Simulation summary

harmonic transition-state theory on RPBE//rev-vdW-DF2 run on dissociation of adsorbed CH₃Cl into CH₃* and Cl* on Si-terminated CoSi₂(111) finished: log₁₀(k_−1/s⁻¹), reverse step, per site with θ = 1 for each reacting adsorbate, T = 300 °C = -7.2, log10 γ at 300 °C, γ = reaction probability per gas-surface collision = -14.4
harmonic transition-state theory on r2SCAN+rVV10//rev-vdW-DF2 run on the reaction HCl* → Cl* + H* on Si-terminated tetragonal MoSi2(112) precovered with 4.8 Si per nm², 1.24 nm² cell (remark: the same calculation in rev-vdW-DF2 missed its lab check on clean surfaces' barriers; an adsorbed state may be short-lived) finished: log₁₀(k_−1/s⁻¹), reverse step, per site with θ = 1 for each reacting adsorbate, T = 300 °C = -3.8
harmonic transition-state theory on rev-vdW-DF2 run on the reaction Al(N(CH3)3)* → Al* + N(CH3)3* on Al-terminated RuAl(100) (remark: this method missed its lab check on barriers; a lower minimum than the products' lies just after the saddle; only an estimate, as no saddle converged) finished: log₁₀(k_−1/s⁻¹), reverse step, per site with θ = 1 for each reacting adsorbate, T = 300 °C = 7.9
harmonic transition-state theory on r2SCAN+rVV10//rev-vdW-DF2 run on reaction CH₃C* → CH₃* + C* on Si-terminated C54-TiSi₂(111) (remark: the same calculation in rev-vdW-DF2 missed its lab check on barriers; the surface itself rearranges) finished: log₁₀(k_−1/s⁻¹), reverse step, per site with θ = 1 for each reacting adsorbate, T = 300 °C = 0.7
harmonic transition-state theory on r2SCAN+rVV10//rev-vdW-DF2 run on reaction Ru(CH2CHCH2)(CH2CCH2)(cod)* → Ru(CH2CHCH2)(cod)* + CH2CCH2* on Ru(0001), cod: 1,5-cyclooctadiene (remark: the same calculation in rev-vdW-DF2 missed its lab check on barriers; the barrier may be far too high, as the path may not begin at the reactant's lowest pose) finished: log₁₀(k_−1/s⁻¹), reverse step, per site with θ = 1 for each reacting adsorbate, T = 300 °C = 3.4
harmonic transition-state theory on optB88-vdW//rev-vdW-DF2 run on SiIOC(CH₃)(CHC(CH₃)(O))(ads) → acac(ads) + SiI(ads) on CoSi(100) (Co/Si-terminated), acac: acetylacetonate (remark: the same calculation in rev-vdW-DF2 missed its lab check on barriers; the saddle has no imaginary mode on a rigid slab; close to its periodic image, so may depend on the cell's size; the barrier may be too low, as DFT didn't follow the whole path) finished: log₁₀(k_−1/s⁻¹), reverse step, per site with θ = 1 for each reacting adsorbate, T = 300 °C = 6.3
harmonic transition-state theory on r2SCAN+rVV10//rev-vdW-DF2 run on Al(CH₃)₂F* → Al(CH₃)F* + CH₃* on W(110) (remark: the same calculation in rev-vdW-DF2 missed its lab check on barriers; no saddle, as the path falls straight to the products) finished: log₁₀(k_−1/s⁻¹), reverse step, per site with θ = 1 for each reacting adsorbate, T = 300 °C = 8.3, log10 γ at 300 °C, γ = reaction probability per gas-surface collision = 0.0
harmonic transition-state theory on RPBE//rev-vdW-DF2 run on hydrogen transfer from SiH₃CH₃* to the Sc/Si-terminated ScSi(010) surface (c < a < b axis convention) to give SiH₂CH₃* and H* (remark: the program warned about an electronic state) finished: log₁₀(k_−1/s⁻¹), reverse step, per site with θ = 1 for each reacting adsorbate, T = 300 °C = 8.5
harmonic transition-state theory on RPBE//rev-vdW-DF2 run on reaction Sc(cyclo[CCHCHCHCH])* → Sc* + cyclo[CCHCHCHCH]* on Al/Sc-terminated Al3Sc(111) precovered with 13.8 Al per nm², lateral cell area: 1.16 nm² (remark: DFT didn't follow the whole path) finished: log₁₀(k_−1/s⁻¹), reverse step, per site with θ = 1 for each reacting adsorbate, T = 300 °C = 9.8
harmonic transition-state theory on RPBE//rev-vdW-DF2 run on TaI(ads) + H(ads) → Ta(ads) + HI(ads) on Al-terminated Al₃Ta(110) finished: log₁₀(k_−1/s⁻¹), reverse step, per site with θ = 1 for each reacting adsorbate, T = 300 °C = 13.0
harmonic transition-state theory on optB88-vdW//rev-vdW-DF2 run on dissociation of adsorbed Al(CH₃)₂Br into Al(CH₃)₂* and Br* on Al-terminated Al₃Ti(110) (remark: the same calculation in rev-vdW-DF2 missed its lab check on barriers; only an estimate, as no saddle converged) finished: log₁₀(k_−1/s⁻¹), reverse step, per site with θ = 1 for each reacting adsorbate, T = 300 °C = 12.1, log10 γ at 300 °C, γ = reaction probability per gas-surface collision = 0.0
harmonic transition-state theory on rev-vdW-DF2 run on elementary step SiH₄* + F* ⟶ SiH₃* + HF* on F-precovered Mo(110) at 7.1 F per nm², lateral cell area: 1.12 nm² (remark: this method missed its lab check on clean surfaces' barriers; the layer rearranges into a higher form than its reference, and a lower one may exist; an adsorbed state may be short-lived; only an estimate, as no saddle converged) finished: log₁₀(k_−1/s⁻¹), reverse step, per site with θ = 1 for each reacting adsorbate, T = 300 °C = 10.1
harmonic transition-state theory on rev-vdW-DF2 run on reaction Al(hfac)(CH3)2* → Al(CH3)2* + hfac* on Al-terminated θ-CuAl2(001), hfac: hexafluoroacetylacetonate (remark: this method missed its lab check on barriers; the surface itself rearranges) finished: log₁₀(k_−1/s⁻¹), reverse step, per site with θ = 1 for each reacting adsorbate, T = 300 °C = 9.0
harmonic transition-state theory on r2SCAN+rVV10//rev-vdW-DF2 run on surface reaction TiF₄* + AlCl₃* → AlCl₃F* + TiF₃* on the Al-terminated γ-TiAl(110) surface (remark: the same calculation in rev-vdW-DF2 missed its lab check on barriers; the energy of spin polarization is rev-vdW-DF2's; the slab's lower magnetic state isn't used) finished: log₁₀(k_−1/s⁻¹), reverse step, per site with θ = 1 for each reacting adsorbate, T = 300 °C = 12.5
harmonic transition-state theory on optB88-vdW//rev-vdW-DF2 run on reaction Mo(N(CH3)2)(NH)* + H* → Mo(NH)* + HN(CH3)2* on Mo/N-terminated β-Mo2N(001) (remark: the same calculation in rev-vdW-DF2 missed its lab check on barriers; the program warned about an electronic state; the saddle is only one stage's, and another may be higher; a much lower path may exist; DFT didn't follow the whole path) finished: log₁₀(k_−1/s⁻¹), reverse step, per site with θ = 1 for each reacting adsorbate, T = 300 °C = 6.1
harmonic transition-state theory on rev-vdW-DF2 run on WBr₄* → WBr₃* + Br* on the Si-terminated tetragonal WSi₂(112) surface (remark: this method missed its lab check on barriers; the saddle has no imaginary mode on a rigid slab; the saddle is mainly another motion than the bond's breaking; further bonds break past the saddle) finished: log₁₀(k_−1/s⁻¹), reverse step, per site with θ = 1 for each reacting adsorbate, T = 300 °C = -6.1
harmonic transition-state theory on r2SCAN+rVV10//rev-vdW-DF2 run on surface reaction AlFI₃_ads → AlFI₂_ads + I_ads on IrAl(110), Al/Ir termination (remark: the same calculation in rev-vdW-DF2 missed its lab check on barriers; the saddle has no imaginary mode on a rigid slab; the barrier may be too low, as DFT didn't follow the whole path) finished: log₁₀(k_−1/s⁻¹), reverse step, per site with θ = 1 for each reacting adsorbate, T = 300 °C = 7.3
harmonic transition-state theory on rev-vdW-DF2 run on the reaction HF* + O* → OH* + F* on Ir(111) (remark: this method missed its lab check on barriers; a lower minimum than the products' lies just after the saddle) finished: log₁₀(k_−1/s⁻¹), reverse step, per site with θ = 1 for each reacting adsorbate, T = 300 °C = 13.1
harmonic transition-state theory on optB88-vdW//rev-vdW-DF2 run on CH₃O* ⟶ CH₃* + O* at the Si-terminated (011) facet of PtSi (lattice constants b < a < c) (remark: the same calculation in rev-vdW-DF2 missed its lab check on barriers; the surface itself rearranges) finished: log₁₀(k_−1/s⁻¹), reverse step, per site with θ = 1 for each reacting adsorbate, T = 300 °C = -10.9
harmonic transition-state theory on optB88-vdW//rev-vdW-DF2 run on reaction Al(acac)(CH3)2* → Al(acac)(CH3)* + CH3* on Rh(111), acac: acetylacetonate (remark: the same calculation in rev-vdW-DF2 missed its lab check on barriers) finished: log₁₀(k_−1/s⁻¹), reverse step, per site with θ = 1 for each reacting adsorbate, T = 300 °C = 8.9, log10 γ at 300 °C, γ = reaction probability per gas-surface collision = 0.0
harmonic transition-state theory on r2SCAN+rVV10//rev-vdW-DF2 run on reaction SiCl2OCH(CH2N(CH3)2)(CH3)* → dmap* + SiCl2* on Ni/Si-terminated NiSi(010) (axes b < a < c), dmap: 1-dimethylamino-2-propoxide (remark: the same calculation in rev-vdW-DF2 missed its lab check on barriers) finished: log₁₀(k_−1/s⁻¹), reverse step, per site with θ = 1 for each reacting adsorbate, T = 300 °C = 2.9
harmonic transition-state theory on RPBE//rev-vdW-DF2 run on the reaction SiI3N(C(CH3)(NCH3))(CH3)* → SiI2N(C(CH3)(NCH3))(CH3)* + I* on Si-terminated IrSi(011) (axes b < a < c) finished: log₁₀(k_−1/s⁻¹), reverse step, per site with θ = 1 for each reacting adsorbate, T = 300 °C = -8.2, log10 γ at 300 °C, γ = reaction probability per gas-surface collision = -12.8
harmonic transition-state theory on r2SCAN+rVV10//rev-vdW-DF2 run on surface reaction CH₄(ads) → CH₃(ads) + H(ads) on NiAl(110) (Al/Ni termination, Al precoverage 12.8 nm⁻²), lateral cell area: 0.94 nm² (remark: the same calculation in rev-vdW-DF2 missed its lab check on clean surfaces' barriers; the surface itself rearranges) finished: log₁₀(k_−1/s⁻¹), reverse step, per site with θ = 1 for each reacting adsorbate, T = 300 °C = 0.7
harmonic transition-state theory on RPBE//rev-vdW-DF2 run on the reaction Ta(NH)I3* → TaNI3* + H* on N-terminated ε-TaN(10-11) (remark: a reactant or product has no intact minimum; further bonds break past the saddle) finished: log₁₀(k_−1/s⁻¹), reverse step, per site with θ = 1 for each reacting adsorbate, T = 300 °C = -8.7
harmonic transition-state theory on optB88-vdW//rev-vdW-DF2 run on dissociation of adsorbed OSiO into SiO* and O* on Si-terminated TaSi₂(10-12) (remark: the same calculation in rev-vdW-DF2 missed its lab check on barriers; the surface itself rearranges) finished: log₁₀(k_−1/s⁻¹), reverse step, per site with θ = 1 for each reacting adsorbate, T = 300 °C = 5.3
harmonic transition-state theory on RPBE//rev-vdW-DF2 run on dissociation of adsorbed BO into adsorbed B and O on Si-terminated NbSi₂(10-12) (remark: the surface itself rearranges) finished: log₁₀(k_−1/s⁻¹), reverse step, per site with θ = 1 for each reacting adsorbate, T = 300 °C = 2.1
harmonic transition-state theory on optB88-vdW//rev-vdW-DF2 run on reaction CoCp(CO)2* + H* → Co(CO)2* + CpH* on Al/Co-terminated CoAl(110) (remark: the same calculation in rev-vdW-DF2 missed its lab check on barriers; only an estimate, as no saddle converged) finished: log₁₀(k_−1/s⁻¹), reverse step, per site with θ = 1 for each reacting adsorbate, T = 300 °C = 6.4